Calculated properties

Within HSE06-D3(BJ)//r2SCAN+rVV10, the reaction As(CH3)3(g) → As(CH3)2* + CH3* (dissociative adsorption; As(CH3)2 goes to the As atom and CH3 to the In atom) at two bonded surface atoms (bare In and bare As) on bare InAs(110) (1.57 nm² cell) (remark: not checked against measurements) is found to have a precursor-state adsorption energy before reaction (negative = bound) of -1.30 eV and a reaction energy from separated reactants to product of -1.09 eV.